With r²SCAN, we obtain for intermetallic Y2Ni4InSn3 (P-4m2, no. 115) an atomic volume of 19.1 Å³/atom.